{"formula": "LaCoSi", "sg": "P4/nmm", "xc": "r²SCAN+rVV10", "La c-axis RMS displacement at 298 K [Å]": 0.085, "r.m.s. amplitude of thermal vibration of La transverse to the c-axis at T = 298 K [Å]": 0.077, "Co c-axis RMS displacement at 298 K [Å]": 0.093, "r.m.s. amplitude of thermal vibration of Co transverse to the c-axis at T = 298 K [Å]": 0.070, "Si c-axis RMS displacement at 298 K [Å]": 0.096, "r.m.s. amplitude of thermal vibration of Si transverse to the c-axis at T = 298 K [Å]": 0.073}
{"formula": "low-temperature tetragonal (LTT) Nd2NiO4", "xc": "r²SCAN+U", "Nd c-axis RMS displacement at 298 K [Å]": 0.060, "r.m.s. amplitude of thermal vibration of Nd transverse to the c-axis at T = 298 K [Å]": 0.077, "Ni c-axis RMS displacement at 298 K [Å]": 0.089, "r.m.s. amplitude of thermal vibration of Ni transverse to the c-axis at T = 298 K [Å]": 0.057, "O c-axis RMS displacement at 298 K [Å]": 0.088, "r.m.s. amplitude of thermal vibration of O transverse to the c-axis at T = 298 K [Å]": 0.091}
{"formula": "alpha-Fe6Ga5", "xc": "r2SCAN", "√⟨u_a²⟩ of Fe at 298 K [Å]": 0.077, "RMS atomic displacement (Fe, b axis, 298 K) [Å]": 0.080, "Fe c-axis RMS displacement at 298 K [Å]": 0.078, "√⟨u_a²⟩ of Ga at 298 K [Å]": 0.086, "RMS atomic displacement (Ga, b axis, 298 K) [Å]": 0.088, "Ga c-axis RMS displacement at 298 K [Å]": 0.092}
{"formula": "Ba2Cu7(AsO4)6", "sg": "P-1", "xc": "r2SCAN", "√⟨u_a²⟩ of As at 298 K [Å]": 0.074, "RMS atomic displacement (As, b axis, 298 K) [Å]": 0.078, "As c-axis RMS displacement at 298 K [Å]": 0.071, "√⟨u_a²⟩ of O at 298 K [Å]": 0.098, "RMS atomic displacement (O, b axis, 298 K) [Å]": 0.107, "O c-axis RMS displacement at 298 K [Å]": 0.094}
{"formula": "PdB2O4", "sg": "I-42d", "xc": "r2SCAN", "Pd c-axis RMS displacement at 298 K [Å]": 0.055, "r.m.s. amplitude of thermal vibration of Pd transverse to the c-axis at T = 298 K [Å]": 0.054, "B c-axis RMS displacement at 298 K [Å]": 0.058, "r.m.s. amplitude of thermal vibration of B transverse to the c-axis at T = 298 K [Å]": 0.057, "O c-axis RMS displacement at 298 K [Å]": 0.063, "r.m.s. amplitude of thermal vibration of O transverse to the c-axis at T = 298 K [Å]": 0.060}
{"formula": "YAsS", "sg": "Pnma", "xc": "r2SCAN", "√⟨u_a²⟩ of Y at 298 K [Å]": 0.080, "RMS atomic displacement (Y, b axis, 298 K) [Å]": 0.072, "Y c-axis RMS displacement at 298 K [Å]": 0.073, "√⟨u_a²⟩ of As at 298 K [Å]": 0.081, "RMS atomic displacement (As, b axis, 298 K) [Å]": 0.079, "As c-axis RMS displacement at 298 K [Å]": 0.078}
{"formula": "w-InN", "xc": "r2SCAN", "In c-axis RMS displacement at 298 K [Å]": 0.071, "r.m.s. amplitude of thermal vibration of In transverse to the c-axis at T = 298 K [Å]": 0.071, "N c-axis RMS displacement at 298 K [Å]": 0.075, "r.m.s. amplitude of thermal vibration of N transverse to the c-axis at T = 298 K [Å]": 0.076}
{"formula": "SrV4O10", "sg": "P-1", "xc": "r²SCAN+U", "√⟨u_a²⟩ of O at 298 K [Å]": 0.089, "RMS atomic displacement (O, b axis, 298 K) [Å]": 0.091, "O c-axis RMS displacement at 298 K [Å]": 0.097}
{"formula": "CaMg6ZnO8", "sg": "P4/mmm", "xc": "r2SCAN", "Ca c-axis RMS displacement at 298 K [Å]": 0.062, "r.m.s. amplitude of thermal vibration of Ca transverse to the c-axis at T = 298 K [Å]": 0.054, "Mg c-axis RMS displacement at 298 K [Å]": 0.067, "r.m.s. amplitude of thermal vibration of Mg transverse to the c-axis at T = 298 K [Å]": 0.071, "Zn c-axis RMS displacement at 298 K [Å]": 0.057, "r.m.s. amplitude of thermal vibration of Zn transverse to the c-axis at T = 298 K [Å]": 0.074}
{"formula": "Ba3LaIrO6", "sg": "R-3c", "xc": "r2SCAN", "O c-axis RMS displacement at 298 K [Å]": 0.083, "r.m.s. amplitude of thermal vibration of O transverse to the c-axis at T = 298 K [Å]": 0.093}
{"formula": "Ca2Si5N8", "sg": "Cc", "xc": "r2SCAN", "√⟨u_a²⟩ of Ca at 298 K [Å]": 0.082, "RMS atomic displacement (Ca, b axis, 298 K) [Å]": 0.077, "Ca c-axis RMS displacement at 298 K [Å]": 0.099, "√⟨u_a²⟩ of Si at 298 K [Å]": 0.056, "RMS atomic displacement (Si, b axis, 298 K) [Å]": 0.055, "Si c-axis RMS displacement at 298 K [Å]": 0.054}
{"formula": "Ag2HgGeS4", "sg": "I-42m", "xc": "r2SCAN", "Ag c-axis RMS displacement at 298 K [Å]": 0.182, "r.m.s. amplitude of thermal vibration of Ag transverse to the c-axis at T = 298 K [Å]": 0.217, "Hg c-axis RMS displacement at 298 K [Å]": 0.205, "r.m.s. amplitude of thermal vibration of Hg transverse to the c-axis at T = 298 K [Å]": 0.165, "Ge c-axis RMS displacement at 298 K [Å]": 0.108, "r.m.s. amplitude of thermal vibration of Ge transverse to the c-axis at T = 298 K [Å]": 0.102}
{"formula": "Sc(HCO2)3", "sg": "R-3c", "xc": "r²SCAN+rVV10", "O c-axis RMS displacement at 298 K [Å]": 0.140, "r.m.s. amplitude of thermal vibration of O transverse to the c-axis at T = 298 K [Å]": 0.193}
{"formula": "MgZr(BO3)2", "sg": "R-3", "xc": "r2SCAN", "O c-axis RMS displacement at 298 K [Å]": 0.086, "r.m.s. amplitude of thermal vibration of O transverse to the c-axis at T = 298 K [Å]": 0.070}
{"formula": "Na(H3PO4)(HSO4)", "sg": "P2_1", "xc": "r²SCAN+rVV10", "√⟨u_a²⟩ of O at 298 K [Å]": 0.137, "RMS atomic displacement (O, b axis, 298 K) [Å]": 0.147, "O c-axis RMS displacement at 298 K [Å]": 0.154}
{"formula": "D019 Mn3Ge", "xc": "r2SCAN", "Mn c-axis RMS displacement at 298 K [Å]": 0.078, "r.m.s. amplitude of thermal vibration of Mn transverse to the c-axis at T = 298 K [Å]": 0.083, "Ge c-axis RMS displacement at 298 K [Å]": 0.074, "r.m.s. amplitude of thermal vibration of Ge transverse to the c-axis at T = 298 K [Å]": 0.076}